Computed values

compound, space group, system, functional, net magnetic moment μ [Bohr magnetons per atom]
CuNiCo₂(100) slab, I4̄m2, d_slab = 5.3 Å, r²SCAN, 1.13
Ti3IrCo2, P4/mmm, "(101) surface, 8.4 Å film", PBEsol, 0.26
Ir6NiGa5, -, "(001) film, about 13 Å thick ({110} on the underlying cubic axes), with Cd for the outermost Ga", LDA, 0.00
NiSrO₃, R3̄m, -, r²SCAN, 0.22